First-principles data

With r2SCAN meta-GGA, we obtain for the Ca$_{13}$Au$_{7}$(3$\bar{1}$$\bar{2}$1) surface (space group #148) an E$_{surf}$ of 0.55 J m⁻².
Calculations on the PbZn$_{26}$O$_{27}$(110) surface (space group #216) with r2SCAN meta-GGA yield an E$_{surf}$ of 0.96 J m⁻².
With r2SCAN meta-GGA, we obtain for the (101) surface of Ti6Co7Ga16 (space group I4/mmm) an E$_{surf}$ of 1.60 J m⁻².
Calculations on the Sr$_{4}$GaSb(110) surface (space group #31) with r²SCAN+rVV10 yield an E$_{surf}$ of 0.66 J m⁻².